Ta2V5 (I4/mmm) by DFT (r2SCAN) -> energy of formation 0.04 eV per atom